First-principles data

At the AM05 level, WO3 (space group P4/nmm) (+3% shear strain between [001] and [110]) shows a strain energy per atom of 2.305 meV per atom and a shearing stress of 1.752 GPa.

At the PET-MAD-S 1.6 (machine-learned potential) level, ordered MgS₀.₅Te₀.₅ (space group R3m) (+4.5% isotropic strain within the (0001) plane) shows a strain energy per atom of 26.64 meV per atom and a direction-averaged in-plane stress σ_ip (positive for tension) of 3.206 GPa.

At the r2SCAN+D3(BJ) level, SnPtS₂Te₂ (space group P2/m) (uniaxial strain ∥ [100]: -1.2%) shows a strain energy per atom of 0.239 meV per atom and a uniaxial stress σ (positive in tension) of -0.240 GPa.

At the r2SCAN level, Lu₂BiSbO₆ (space group R3) (-0.5% isotropic strain within the (0001) plane) shows a strain energy per atom of 0.250 meV per atom and a direction-averaged in-plane stress σ_ip (positive for tension) of -0.626 GPa.

At the PET-MAD-S 1.6 (machine-learned potential) level, ordered CaS₀.₅Se₀.₅ (space group R-3m) (uniaxial strain ∥ [0001]: +1.5%) shows a strain energy per atom of 1.339 meV per atom and a uniaxial stress σ (positive in tension) of 1.181 GPa.

At the PBEsol level, Mg₂AgAlSe₄ (space group I-42m) ((001) plane strained biaxially by +2.4%, remaining dimensions unchanged) shows a strain energy per atom of 9.883 meV per atom and a direction-averaged in-plane stress σ_ip (positive for tension) of 2.498 GPa.

According to PET-OMat-S (machine-learned potential), Cu₃SbS₄ (space group P-43m) (uniaxial strain ∥ [111]: +1.2%) has a strain energy per atom of 0.700 meV per atom and a uniaxial stress σ (positive in tension) of 0.935 GPa.

At the PBEsol level, CaCdAsH (space group P6₃mc) (+1.5% strain along the [11-20] axis, no transverse cell relaxation) shows a strain energy per atom of 1.367 meV per atom and a uniaxial stress σ (positive in tension) of 1.477 GPa.

At the r2SCAN level, Sc₃Co₂Ga (space group P4/mmm) (uniaxial strain ∥ [001]: -2.4%) (remark: doubtful) shows a strain energy per atom of 3.910 meV per atom.

According to rigid-ion Morse (force field), rock-salt ZnO (space group Fm-3m) (+3.6% shear strain between [110] and [001]) has a strain energy per atom of 4.526 meV per atom and a shearing stress of 4.451 GPa.

According to r2SCAN, ordered In₀.₈Al₀.₂N (space group Imm2) (uniaxial strain ∥ [010]: +2.4%) has a strain energy per atom of 4.494 meV per atom and a uniaxial stress σ (positive in tension) of 4.124 GPa.

According to non-SCC DFTB (tight binding), Si₅C₃ (space group I-42m) (uniaxial strain ∥ [001]: +3%) has a strain energy per atom of 6.265 meV per atom and a uniaxial stress σ (positive in tension) of 4.494 GPa.

According to vdW-DF-cx, BaSiF₆ (space group Fm-3m) (+3% isotropic strain within the (001) plane) has a strain energy per atom of 13.18 meV per atom and a direction-averaged in-plane stress σ_ip (positive for tension) of 3.164 GPa.

According to r2SCAN, chalcostibite CuSbS₂ (space group Pnma) (+3.6% strain along the [100] axis, no transverse cell relaxation) has a strain energy per atom of 8.810 meV per atom and a uniaxial stress σ (positive in tension) of 3.614 GPa.

At the CAM-B3LYP level, Cs2Pb2I2Cl3Br (space group Amm2) (+1.8% shear strain between [100] and [001]) shows a strain energy per atom of 0.213 meV per atom and a shearing stress of 0.095 GPa.

At the PBEsol level, ordered InP₀.₈Sb₀.₂ (space group I-4m2) ((001) plane strained biaxially by -3%, remaining dimensions unchanged) shows a strain energy per atom of 21.98 meV per atom and a direction-averaged in-plane stress σ_ip (positive for tension) of -4.645 GPa.